First-principles data

At the transition-state theory on r2SCAN+rVV10 level, the reaction benzotriazole → C6H4N3* + H* (by N-H scission, opening one of the surface's Si-N bonds) on a-Si₃N₄ with 4.3 NH₂/nm² and 4.3 NH/nm² (1.16 nm² cell, gas at 10 Pa) (remark: this method missed its lab check on sticking probabilities; its edge-sharing tetrahedra may be unusually reactive; one patch of a glass that a learned potential made; the slab has a lower form; with estimated vibrations) shows a log₁₀ of the Arrhenius prefactor for the surface reaction starting from the adsorbed state, in s⁻¹, at 250 °C of 12.9 and a log10 of the first-order rate constant for reaction of the adsorbed species, in s⁻¹, at 250 °C of 9.1.

According to transition-state theory on r2SCAN+rVV10, the reaction [C4H12NSi]* + Hf(NMe2)4 → NMe2* + [C4H12NSi]Hf(NMe2)3* (Hf(NMe2)4 = tetrakis(dimethylamido)hafnium) at a full inhibitor layer of bis(dimethylamino)dimethylsilane (bound by SiMe2(NMe2)2 → SiC4H12N* + C2H6N*; 1.3 per nm²) on clean (110) surface of tungsten (1.48 nm² cell, gas at 10 Pa) (remark: not checked against measurements; from a constrained structure, not a true saddle; with estimated vibrations) has a log₁₀ of the Arrhenius prefactor for the surface reaction starting from the adsorbed state, in s⁻¹, at 250 °C of 8.5 and a log10 of the first-order rate constant for reaction of the adsorbed species, in s⁻¹, at 250 °C of -19.3.

According to transition-state theory on r2SCAN+rVV10, the reaction Ru(C6H6)(chd) → Ru(chd)* + C6H6* (Ru(C6H6)(chd) = (benzene)(1,3-cyclohexadiene)ruthenium) at a full inhibitor layer of butanethiol (bound by BuSH → C4H9S* + ½ H2; 5.7 per nm²), less one molecule per cell, on bare Ru(0001) (1.57 nm² cell, gas at 10 Pa) (remark: not checked against measurements; a structure isn't fully relaxed; an upper limit; from a constrained structure, not a true saddle; the true top may be higher; with estimated vibrations) has a log₁₀ of the Arrhenius prefactor for the surface reaction starting from the adsorbed state, in s⁻¹, at 250 °C of 11.9 and a log10 of the first-order rate constant for reaction of the adsorbed species, in s⁻¹, at 250 °C of -5.9.